Compound  Symmetry  System  Functional  Remark  CBM effective mass [m_e]
2H delafossite silver aluminate  -  +2.25% shear, axes [0001] and [11-20]  AM05  -  0.48
LaCuOTe  P4/nmm  -  HSE06  -  0.37
ordered K2Cd0.5Zn0.5Sn  #8  -  r2SCAN  doubtful: the gap is so narrow that the bands may be inverted  0.61
C6H4BClF3AsO2  #15  -  HSE06+D3  -  6.89
TlNO2  P3121  +2.4% biaxial strain in the (0001) plane  optB88-vdW  -  1.20
delafossite copper indium oxide  -  -  r2SCAN  -  0.51
lithium thioantimonite  #148  -  r2SCAN  -  0.86
C2N2Te3  #62  -  r²SCAN+D4  -  0.63